Calculated properties

We ran DFT (LDA) on the polar Pca2₁ phase of ZrO2 with 9.38 cat.% Mg and compensating vacancies on 4.69% of O sites (zero external stress, one Zr29Mg3O61 SQS supercell, one domain, index 1 for the long axis and 3 for the polar axis, pointing along P relative to fluorite) (remark: not checked against measurements; a more distorted form of the stress-free polar phase is lower; functionals disagree widely) and found that its piezoelectric coefficient d33 is -0.5 pm/V and its effective piezoelectric coefficient d33,f of a clamped film along c is 0.52 pm/V.
We ran r2SCAN+rVV10 on P42/nmc tetragonal HfO2 containing 6.25% carbon on the metal sites (zero external stress, random alloy modelled by one Hf30C2O64 SQS) (remark: the tetragonal cell is distorted, and is tetragonal only on average) and found that its density is 10.010 g/cm³.